Simulation summary

Task: estimate the DFT-PBEsol result for a V_Ru⁰ center in RuCoSi2Sb2 (space group No. 160) (24-atom simulation cell).
Answer: mean outward relaxation of the nearest neighbours around the defect -0.040 Å and largest host-atom relaxation distance 0.640 Å

Task: estimate the rev-vdW-DF2 result for a Ti_Mo⁰ center in TiMoS2Te2 (space group No. 156) (24-atom simulation cell).
Answer: mean outward relaxation of the nearest neighbours around the defect -0.005 Å and largest host-atom relaxation distance 0.093 Å

Task: estimate the DFT-PBE result for a V_Zn⁰ center in Zr4ZnGeC2 (space group No. 187) (32-atom simulation cell).
Answer: mean outward relaxation of the nearest neighbours around the defect -0.007 Å and largest host-atom relaxation distance 0.066 Å

Task: estimate the DFT-PBEsol result for an Ir_Li⁰ center (site 1 of 2) in lithium iridium rhenium oxide (Li2IrReO6) (space group No. 146) (40-atom simulation cell).
Answer: mean outward relaxation of the nearest neighbours around the defect -0.044 Å and largest host-atom relaxation distance 0.134 Å

Q: What does DFT-PBEsol give for a V_O⁰ center (site 3 of 4) in niobium titanium oxide (NbTi3O8) (space group No. 10) (24-atom simulation cell)?
A: The mean outward relaxation of the nearest neighbours around the defect is 0.267 Å and the largest host-atom relaxation distance is 0.440 Å.

Q: What does DFT-r2SCAN give for a V_Zn⁰ center in zinc silicate phase II (28-atom simulation cell)?
A: The mean outward relaxation of the nearest neighbours around the defect is 0.109 Å and the largest host-atom relaxation distance is 0.127 Å.

Q: What does DFT-r2SCAN give for a V_Pt⁰ center (next to 6 Ga and 6 Pt) in Pt5Ga3 intermetallic (space group No. 65) (32-atom simulation cell)?
A: The mean outward relaxation of the nearest neighbours around the defect is -0.058 Å and the largest host-atom relaxation distance is 0.159 Å.

Task: estimate the DFT-PBEsol result for a V_Mg⁰ center in dolomite CaMgC2O6 (space group No. 148) (40-atom simulation cell).
Answer: mean outward relaxation of the nearest neighbours around the defect 0.165 Å and largest host-atom relaxation distance 0.192 Å

Task: estimate the DFT-PBE result for a V_Ti⁰ center in ordered Ti0.5Zr0.5N (space group No. 123) (32-atom simulation cell).
Answer: mean outward relaxation of the nearest neighbours around the defect 0.125 Å and largest host-atom relaxation distance 0.126 Å

Q: What does DFT-r2SCAN give for a V_In⁰ center (site 1 of 2) in ordered In0.4Ga0.6Sb (space group No. 1) (30-atom simulation cell)?
A: The mean outward relaxation of the nearest neighbours around the defect is -0.414 Å and the largest host-atom relaxation distance is 0.490 Å.

Task: estimate the DFT-r2SCAN result for a neutral Si vacancy in WSiC2 (space group R3m) (28-atom cell).
Answer: mean outward relaxation of the nearest neighbours around the defect 0.306 Å and largest host-atom relaxation distance 0.328 Å

Q: What does DFT-PBEsol give for a neutral Ta-on-Ag antisite in AgTaS3 (space group Cmcm) (30-atom cell)?
A: The mean outward relaxation of the nearest neighbours around the defect is -0.187 Å and the largest host-atom relaxation distance is 0.600 Å.

Task: estimate the DFT-r2SCAN result for a V_Mo⁰ center in potassium molybdenum selenide (KMo3Se3) (space group No. 176) (28-atom simulation cell).
Answer: mean outward relaxation of the nearest neighbours around the defect -0.032 Å and largest host-atom relaxation distance 0.298 Å

Q: What does DFT-PBE give for a V_Ti⁰ center in TiSi (titanium monosilicide) (space group No. 65) (32-atom simulation cell)?
A: The mean outward relaxation of the nearest neighbours around the defect is -0.061 Å and the largest host-atom relaxation distance is 0.144 Å.

Task: estimate the DFT-PBE result for a V_Cu⁰ center in WCu intermetallic (space group No. 123) (32-atom simulation cell).
Answer: mean outward relaxation of the nearest neighbours around the defect -0.035 Å and largest host-atom relaxation distance 0.106 Å

Task: estimate the DFT-PBEsol result for a V_In⁰ center (7-fold site) in Pt3In7 intermetallic (space group No. 229) (40-atom simulation cell).
Answer: mean outward relaxation of the nearest neighbours around the defect -0.090 Å and largest host-atom relaxation distance 0.364 Å

Q: What does DFT-PBE give for a neutral B vacancy (3-fold site) in B2CSe (space group R3m) (28-atom cell)?
A: The mean outward relaxation of the nearest neighbours around the defect is 0.365 Å and the largest host-atom relaxation distance is 0.367 Å.

Q: What does DFT-PBE give for a neutral In-on-Cd antisite in CdInGaSe4 (space group I-4) (35-atom cell)?
A: The mean outward relaxation of the nearest neighbours around the defect is 0.041 Å and the largest host-atom relaxation distance is 0.044 Å.

Q: What does DFT-PBE give for a V_Mg⁰ center in magnesium zinc oxide (Mg2ZnO3) (space group No. 71) (30-atom simulation cell)?
A: The mean outward relaxation of the nearest neighbours around the defect is 0.160 Å and the largest host-atom relaxation distance is 0.200 Å.

Task: estimate the DFT-PBE result for a V_C⁰ center (next to 6 Ta) in ordered Ta0.75Nb0.25C (space group No. 221) (32-atom simulation cell).
Answer: mean outward relaxation of the nearest neighbours around the defect 0.061 Å and largest host-atom relaxation distance 0.061 Å

Task: estimate the DFT-r2SCAN result for a V_Cl⁰ center in rubidium zinc nickel chloride (Rb2ZnNiCl6) (space group No. 147) (30-atom simulation cell).
Answer: mean outward relaxation of the nearest neighbours around the defect 0.175 Å and largest host-atom relaxation distance 0.281 Å

Task: estimate the DFT-PBEsol result for a P_Al⁰ center (next to 4 As) in ordered Al0.75In0.25P0.25As0.75 (space group No. 38) (32-atom simulation cell).
Answer: mean outward relaxation of the nearest neighbours around the defect 0.048 Å and largest host-atom relaxation distance 0.092 Å

Q: What does DFT-PBE give for a V_Ga⁰ center in spinel zinc gallate (28-atom simulation cell)?
A: The mean outward relaxation of the nearest neighbours around the defect is 0.186 Å and the largest host-atom relaxation distance is 0.204 Å.

Task: estimate the DFT-PBEsol result for a V_I⁰ center in ordered Cs0.5Rb0.5I (space group No. 123) (32-atom simulation cell).
Answer: mean outward relaxation of the nearest neighbours around the defect 0.030 Å and largest host-atom relaxation distance 0.071 Å

Task: estimate the DFT-PBEsol result for a V_Sb⁰ center in Ga3PAsSb (space group No. 44) (30-atom simulation cell).
Answer: mean outward relaxation of the nearest neighbours around the defect -0.522 Å and largest host-atom relaxation distance 0.652 Å

Q: What does DFT-PBEsol give for a S_Se⁰ center in ordered CdS0.5Se0.5 (space group No. 156) (36-atom simulation cell)?
A: The mean outward relaxation of the nearest neighbours around the defect is -0.086 Å and the largest host-atom relaxation distance is 0.102 Å.

Task: estimate the DFT-PBE result for a V_O⁰ center in rubidium gold oxide (Rb3AuO2) (space group No. 167) (24-atom simulation cell).
Answer: mean outward relaxation of the nearest neighbours around the defect -1.166 Å and largest host-atom relaxation distance 1.166 Å

Task: estimate the DFT-PBEsol result for a Sn_Ge⁰ center in GeSi3C3Sn (space group No. 156) (32-atom simulation cell).
Answer: mean outward relaxation of the nearest neighbours around the defect 0.480 Å and largest host-atom relaxation distance 0.496 Å

Task: estimate the DFT-PBE result for a V_K⁰ center in Ruddlesden–Popper potassium tetrafluoronickelate(II) (28-atom simulation cell).
Answer: mean outward relaxation of the nearest neighbours around the defect 0.097 Å and largest host-atom relaxation distance 0.164 Å

Task: estimate the DFT-PBE result for a V_Ga⁰ center in ordered Ga0.5Al0.5P0.5Sb0.5 (space group No. 160) (28-atom simulation cell).
Answer: mean outward relaxation of the nearest neighbours around the defect -0.344 Å and largest host-atom relaxation distance 0.446 Å

Q: What does PBE+D3(BJ) give for a V_Pt⁰ center (next to 2 S and 4 Se) in TiPt3SSe7 (space group No. 6) (24-atom simulation cell)?
A: The mean outward relaxation of the nearest neighbours around the defect is -0.062 Å and the largest host-atom relaxation distance is 0.544 Å.

Q: What does DFT-PBE give for a V_Mo⁰ center in ordered W0.5Mo0.5N (space group No. 25) (32-atom simulation cell)?
A: The mean outward relaxation of the nearest neighbours around the defect is 0.036 Å and the largest host-atom relaxation distance is 0.098 Å.